Simulation summary

[DFT (r2SCAN)] InGaZnO4 in a low-density amorphous state at 5.53 g/cm³, O atom (bonded to 1 In, 1 Ga and 1 Zn; 2.86 Å from the defect) at an O vacancy (charge +2; the missing O was bonded to 2 Ga and 1 Zn; nearest metals Ga at 1.8 Å, Zn at 2.0 Å, Ga at 2.1 Å, Ga at 3.3 Å and Ga at 3.7 Å) (remark: such values missed their lab check; a learned potential made the glass): C_Q(¹⁷O) = 4.32 MHz, asymmetry parameter of the nuclear quadrupole interaction = 0.04
[LAK on r2SCAN geometries] amorphous Ga-Zn oxide (Ga:Zn = 1:2), O atom (bonded to 1 Ga and 2 Zn; to 1 Ga and 3 Zn without the defect; 2.96 Å from the defect) at an O vacancy holding one H (charge +1; as H on metal; the missing O was bonded to 4 Zn; nearest metals Zn at 1.8 Å, Zn at 2.0 Å, Zn at 2.5 Å, Zn at 3.0 Å and Ga at 3.0 Å) (remark: such values missed their lab check; a learned potential made the glass): C_Q(¹⁷O) = 3.69 MHz
[DFT (r2SCAN)] glassy Ga2O3, O atom (bonded to 3 Ga at 1.90 to 2.01 Å), melt-quench model no. 3, without defects (remark: such values missed their lab check; a learned potential made the glass): C_Q(¹⁷O) = 7.04 MHz, asymmetry parameter of the nuclear quadrupole interaction = 0.29
[HSE06 on r2SCAN geometries] amorphous Ga-Zn oxide (Ga:Zn = 2:1), O atom (bonded to 1 Ga and 2 Zn; 2.38 Å from the defect) at interstitial H (charge -1; as H on metal; nearest metals Ga at 1.6 Å, Ga at 2.1 Å, Ga at 2.9 Å, Zn at 3.1 Å and Zn at 3.2 Å) (remark: such values missed their lab check; a learned potential made the glass; usually not the lowest form at this charge; includes a lasting rearrangement of the glass): C_Q(¹⁷O) = 5.54 MHz
[DFT (r2SCAN)] amorphous mixed oxide of indium, gallium and zinc in the atomic proportions 3:1:2, O atom (bonded to 3 In; 3.11 Å from the defect) at interstitial H (charge -1; as a hydroxyl; nearest metals In at 2.6 Å, In at 2.7 Å, In at 3.0 Å, In at 3.0 Å and In at 3.1 Å) (remark: such values missed their lab check; a learned potential made the glass; the structure isn't a minimum in HSE06; it may ionize in a larger cell; metals trap two of the electrons, and in HSE06 such forms are almost never as stable as charge +1; includes a lasting rearrangement of the glass): C_Q(¹⁷O) = -5.77 MHz, asymmetry parameter of the nuclear quadrupole interaction = 0.87
[DFT (r2SCAN)] amorphous mixed oxide of indium, gallium and zinc in the atomic proportions 2:1:3, O atom (bonded to 2 Ga and 1 Zn; to 1 In, 2 Ga and 1 Zn without the defect; 2.49 Å from the defect) at an O vacancy (charge +2; the missing O was bonded to 2 In and 2 Zn; nearest metals Zn at 2.5 Å, Zn at 2.5 Å, In at 2.5 Å, In at 3.0 Å and Zn at 3.1 Å) (remark: such values missed their lab check; a learned potential made the glass): C_Q(¹⁷O) = 3.28 MHz, asymmetry parameter of the nuclear quadrupole interaction = 0.54
[LAK on r2SCAN geometries] amorphous indium gallium oxide with an atomic In:Ga ratio of 3:1, O atom (bonded to 1 In and 2 Ga; to 2 In and 2 Ga without the defect; 2.62 Å from the defect) at an O vacancy (charge 0; the missing O was bonded to 1 In and 2 Ga; nearest metals Ga at 1.5 Å, In at 1.9 Å, Ga at 2.4 Å, Ga at 2.7 Å and Ga at 3.5 Å) (remark: such values missed their lab check; a learned potential made the glass): C_Q(¹⁷O) = 4.51 MHz
[LAK on r2SCAN geometries] amorphous mixed oxide of indium, gallium and zinc in the atomic proportions 1:3:6, O atom (bonded to 2 Ga and 2 Zn; 3.07 Å from the defect) at interstitial H (charge -1; as H on metal; nearest metals Zn at 1.6 Å, Zn at 1.7 Å, Zn at 2.7 Å, Zn at 3.0 Å and Zn at 3.0 Å) (remark: such values missed their lab check; a learned potential made the glass; usually not the lowest form at this charge; the sign means little, as η is near 1): C_Q(¹⁷O) = 2.17 MHz
[HSE06 on r2SCAN geometries] amorphous mixed oxide of indium, gallium and zinc in the atomic proportions 1:4:1, O atom (bonded to 3 Ga at 1.81 to 1.98 Å), melt-quench model no. 1, without defects (remark: such values missed their lab check; a learned potential made the glass; the sign means little, as η is near 1): C_Q(¹⁷O) = 4.29 MHz
[DFT (r2SCAN)] amorphous indium gallium oxide with an atomic In:Ga ratio of 2:1, O atom (neighbours In at 2.13 Å (which has 6 O), In at 2.16 Å (6 O), In at 2.17 Å (6 O), In at 2.35 Å (6 O); 2.87 Å from the defect) at interstitial H (charge -1; as H on metal; nearest metals In at 1.8 Å, In at 2.2 Å, In at 2.5 Å, In at 3.0 Å and In at 3.2 Å) (remark: such values missed their lab check; a learned potential made the glass; usually not the lowest form at this charge; includes a lasting rearrangement of the glass): C_Q(¹⁷O) = 2.39 MHz, asymmetry parameter of the nuclear quadrupole interaction = 0.86
[DFT (r2SCAN)] amorphous mixed oxide of indium, gallium and zinc in the atomic proportions 1:1:4, O atom (bonded to 1 Ga and 2 Zn; 3.97 Å from the defect) at an O vacancy (charge 0; the missing O was bonded to 4 Zn; nearest metals Zn at 1.5 Å, Zn at 1.8 Å, Zn at 1.9 Å, Zn at 2.8 Å and Zn at 3.3 Å) (remark: such values missed their lab check; a learned potential made the glass): C_Q(¹⁷O) = 4.26 MHz, asymmetry parameter of the nuclear quadrupole interaction = 0.39
[DFT (r2SCAN)] amorphous mixed oxide of indium, gallium and zinc in the atomic proportions 5:1:3, O atom (bonded to 2 In and 1 Zn; 3.18 Å from the defect) at interstitial H (charge -1; as a hydroxyl; nearest metals Zn at 2.6 Å, In at 2.8 Å, In at 2.9 Å, In at 3.1 Å and In at 3.1 Å) (remark: such values missed their lab check; a learned potential made the glass; metals trap two of the electrons, and in HSE06 such forms are almost never as stable as charge +1; includes a lasting rearrangement of the glass): C_Q(¹⁷O) = 5.18 MHz, asymmetry parameter of the nuclear quadrupole interaction = 0.65
[DFT (r2SCAN)] amorphous indium zinc oxide with an atomic In:Zn ratio of 1:2, O atom (neighbours Zn at 2.09 Å (which has 4 O), In at 2.10 Å (5 O), In at 2.12 Å (6 O), Zn at 2.16 Å (4 O); 2.45 Å from the defect) at an O vacancy holding one H (charge -1; as H on metal; the missing O was bonded to 1 In and 2 Zn; nearest metals Zn at 1.8 Å, Zn at 2.0 Å, In at 2.2 Å, In at 3.2 Å and Zn at 3.3 Å) (remark: such values missed their lab check; a learned potential made the glass; it may ionize in a larger cell; metals trap two of the electrons, and in HSE06 such forms are almost never as stable as charge +1; the sign means little, as η is near 1): C_Q(¹⁷O) = 1.48 MHz, asymmetry parameter of the nuclear quadrupole interaction = 0.99
[DFT (r2SCAN)] amorphous Ga-Zn oxide (Ga:Zn = 5:1), O atom (bonded to 2 Ga at 1.80 to 1.82 Å), defect-free, quenched sample 2 (remark: such values missed their lab check; a learned potential made the glass): C_Q(¹⁷O) = 4.92 MHz, asymmetry parameter of the nuclear quadrupole interaction = 0.65
[DFT (r2SCAN)] amorphous mixed oxide of indium, gallium and zinc in the atomic proportions 4:1:1, O atom (bonded to 3 In at 2.04 to 2.11 Å), melt-quench model no. 4, without defects (remark: such values missed their lab check; a learned potential made the glass): C_Q(¹⁷O) = 6.07 MHz, asymmetry parameter of the nuclear quadrupole interaction = 0.64
[HSE06 on r2SCAN geometries] glassy In2O3, O atom (bonded to 4 In; 3.01 Å from the defect) at interstitial H (charge +1; as a hydroxyl; nearest metals In at 2.5 Å, In at 2.6 Å, In at 2.7 Å, In at 2.8 Å and In at 3.0 Å) (remark: such values missed their lab check; a learned potential made the glass; the sign means little, as η is near 1): C_Q(¹⁷O) = 2.43 MHz